Calculated properties

LiInN (P-3m1) by DFT (r2SCAN) -> G-modulus 61 GPa, Young's modulus 150 GPa